Calculated properties

Crystal; Case; Method; Remark; Result
wz-AlN with a cation-site Sc concentration of 41.7%; (0001) film at -2% biaxial strain, one quasi-random Al28Sc20N48 cell, single domain; r2SCAN+rVV10; not checked against measurements; piezoelectric strain coefficient d33,f of a clamped thin film, normal to the film plane 8.83 pm/V
polar o-phase of Hf₀.₅Zr₀.₅O₂ (Pca2₁); (111) film at -3% biaxial strain, one quasi-random Hf16Zr16O64 cell, single domain, axis 1 the long one and 3 along the polarization as counted from fluorite; LDA; not checked against measurements; piezoelectric strain coefficient d33,f of a clamped thin film, normal to the film plane -3.50 pm/V
wz-GaN with a cation-site La concentration of 16.7%; (0001) film at -1% biaxial strain, one quasi-random Ga40La8N48 cell, single domain; r²SCAN; the same calculation in r2SCAN+rVV10 missed its lab check; piezoelectric strain coefficient d33,f of a clamped thin film, normal to the film plane 2.40 pm/V
polar orthorhombic (Pca21) HfO2 with Sr on 3.12% of the cation sites and compensating vacancies on 1.56% of the O sites; (111) film at +3% biaxial strain, one quasi-random Hf31SrO63 cell, single domain, axis 1 the long one and 3 along the polarization as counted from fluorite; r2SCAN+rVV10; "not checked against measurements; functionals disagree widely"; piezoelectric strain coefficient d33,f of a clamped thin film, normal to the film plane 0.36 pm/V
wz-GaN with a cation-site B concentration of 16.7%; (0001) film at +2% biaxial strain, one quasi-random Ga40B8N48 cell, single domain; r2SCAN+rVV10; this method missed its lab check; piezoelectric strain coefficient d33,f of a clamped thin film, normal to the film plane 2.33 pm/V
Pca2₁ ZrO₂ with an uncompensated oxygen-vacancy concentration of 1.56% of the O sublattice; (001) film at 0% biaxial strain, Zr32O63 cell, single domain, axis 1 the long one and 3 along the polarization as counted from fluorite; LDA; not checked against measurements; piezoelectric strain coefficient d33,f of a clamped thin film, normal to the film plane -5.68 pm/V
polar orthorhombic (Pca21) Hf0.5Zr0.5O2 with Ga on 6.25% of the cation sites and compensating vacancies on 1.56% of the O sites; (111) film at -1% biaxial strain, one quasi-random Hf15Zr15Ga2O63 cell, single domain, axis 1 the long one and 3 along the polarization as counted from fluorite; LDA; not checked against measurements; piezoelectric strain coefficient d33,f of a clamped thin film, normal to the film plane -4.70 pm/V
polar Pca2₁ phase of ZrO₂ doped with N on 3.12% of anion sites and compensated by vacancies on 1.56% of O sites; (111) film at +2% biaxial strain, Zr32O61N2 cell, single domain, axis 1 the long one and 3 along the polarization as counted from fluorite; LDA; not checked against measurements; piezoelectric strain coefficient d33,f of a clamped thin film, normal to the film plane 0.99 pm/V
ZrO₂ (polar orthorhombic Pca2₁) doped with Bi on 12.5% of the cation sublattice and charge-balanced by vacancies on 3.12% of O sites; stress-free, one quasi-random Zr28Bi4O62 cell, single domain, axis 1 the long one and 3 along the polarization as counted from fluorite; r²SCAN; not checked against measurements; d33,f with in-plane substrate clamping, along c -5.62 pm/V
polar orthorhombic (Pca21) ZrO2 with La on 12.5% of the cation sites and compensating vacancies on 3.12% of the O sites, with the dopants clustered on neighbouring sites; stress-free, Zr28La4O62 cell, single domain, axis 1 the long one and 3 along the polarization as counted from fluorite; r2SCAN+rVV10; "not checked against measurements; the polar phase is strongly distorted"; d33,f with in-plane substrate clamping, along c 7.93 pm/V
Hf₀.₅Zr₀.₅O₂ (polar orthorhombic Pca2₁) doped with Ba on 3.12% of the cation sublattice and charge-balanced by vacancies on 1.56% of O sites; (111) film at -1% biaxial strain, one quasi-random Zr16Hf15BaO63 cell, single domain, axis 1 the long one and 3 along the polarization as counted from fluorite; GGA-PBEsol; not checked against measurements; piezoelectric strain coefficient d33,f of a clamped thin film, normal to the film plane -3.17 pm/V
Ca-Zr co-doped wurtzite AlN with 8.33% Ca and 8.33% Zr on the cation sites; (0001) film at +3% biaxial strain, one quasi-random Al40Ca4Zr4N48 cell, single domain; r2SCAN+rVV10; this method missed its lab check; piezoelectric strain coefficient d33,f of a clamped thin film, normal to the film plane 11.37 pm/V
Ca-Hf co-doped wurtzite AlN with 8.33% Ca and 8.33% Hf on the cation sites; (0001) film at +2% biaxial strain, one quasi-random Al40Ca4Hf4N48 cell, single domain; GGA-PBEsol; the same calculation in r2SCAN+rVV10 missed its lab check; piezoelectric strain coefficient d33,f of a clamped thin film, normal to the film plane 11.02 pm/V
Pca2₁ ZrO₂ with an uncompensated oxygen-vacancy concentration of 3.12% of the O sublattice; (111) film at +2% biaxial strain, Zr32O62 cell, single domain, axis 1 the long one and 3 along the polarization as counted from fluorite; r²SCAN; not checked against measurements; piezoelectric strain coefficient d33,f of a clamped thin film, normal to the film plane -0.90 pm/V
wz-ZnS with a cation-site Ca concentration of 16.7%; stress-free, one quasi-random Zn40Ca8S48 cell, single domain; HSE; "not checked against measurements; functionals disagree widely"; d33,f with in-plane substrate clamping, along c 6.68 pm/V
Ca-Ti co-doped wurtzite GaN with 8.33% Ca and 8.33% Ti on the cation sites; (0001) film at +2% biaxial strain, one quasi-random Ga40Ca4Ti4N48 cell, single domain; LDA; the same calculation in r2SCAN+rVV10 missed its lab check; piezoelectric strain coefficient d33,f of a clamped thin film, normal to the film plane 5.57 pm/V
wurtzite GaN with Mg on 8.33% of the cation sites and Si on 8.33% of the cation sites; (0001) film at -2% biaxial strain, one quasi-random Ga40Mg4Si4N48 cell, single domain; LDA; the same calculation in r2SCAN+rVV10 missed its lab check; piezoelectric strain coefficient d33,f of a clamped thin film, normal to the film plane 1.44 pm/V
wurtzite-structure Al₀.₇₅Sc₀.₂₅N with 6.25% cation-site occupancy by silicon and 2.08% charge-compensating metal-site vacancies; (0001) film at -1% biaxial strain, one quasi-random Al32Sc12Si3N48 cell, single domain; LDA; the same calculation in r2SCAN+rVV10 missed its lab check; piezoelectric strain coefficient d33,f of a clamped thin film, normal to the film plane 8.73 pm/V
wz-AlN with a cation-site Sc concentration of 33.3%; (0001) film at +3% biaxial strain, one quasi-random Al32Sc16N48 cell, single domain; LDA; "not checked against measurements; functionals disagree widely"; piezoelectric strain coefficient d33,f of a clamped thin film, normal to the film plane 42.50 pm/V
HfO₂ (polar orthorhombic Pca2₁) doped with Mg on 3.12% of the cation sublattice and charge-balanced by vacancies on 1.56% of O sites; (111) film at +1% biaxial strain, one quasi-random Hf31MgO63 cell, single domain, axis 1 the long one and 3 along the polarization as counted from fluorite; LDA; not checked against measurements; piezoelectric strain coefficient d33,f of a clamped thin film, normal to the film plane -0.50 pm/V
Ga,Sc-codoped polar orthorhombic (Pca2_1) ZrO₂ with Ga on 6.25% and Sc on 6.25% of the cation sites and compensating vacancies on 3.12% of the O sites; stress-free, one quasi-random Zr28Ga2Sc2O62 cell, single domain, axis 1 the long one and 3 along the polarization as counted from fluorite; HSE; "not checked against measurements; the polar phase is strongly distorted; functionals disagree widely"; d33,f with in-plane substrate clamping, along c -2.05 pm/V
polar orthorhombic (Pca21) HfO2 with Sc on 12.5% of the cation sites and compensating vacancies on 3.12% of the O sites; (111) film at -2% biaxial strain, one quasi-random Hf28Sc4O62 cell, single domain, axis 1 the long one and 3 along the polarization as counted from fluorite; r²SCAN; not checked against measurements; piezoelectric strain coefficient d33,f of a clamped thin film, normal to the film plane -3.71 pm/V
wz-GaN with a cation-site Y concentration of 8.33%; (0001) film at 0% biaxial strain, one quasi-random Ga44Y4N48 cell, single domain; r²SCAN; the same calculation in r2SCAN+rVV10 missed its lab check; piezoelectric strain coefficient d33,f of a clamped thin film, normal to the film plane 3.23 pm/V
Zn-Si co-doped wurtzite AlN with 8.33% Zn and 8.33% Si on the cation sites; (0001) film at -1% biaxial strain, one quasi-random Al40Zn4Si4N48 cell, single domain; r2SCAN+rVV10; this method missed its lab check; piezoelectric strain coefficient d33,f of a clamped thin film, normal to the film plane 2.99 pm/V